DFT results

Formula & Symmetry & Theory & Remark & Enthalpy of mixing ΔH$_{mix}$ from the C2/m end members Pb$_{3}$SSe$_{2}$ and Pb$_{3}$STe$_{2}$ [meV/atom] \\
\hline
Pb3STeSe & C2 & rSCAN & doubtful: it includes the strain energy of another functional's geometry & 11.79 \\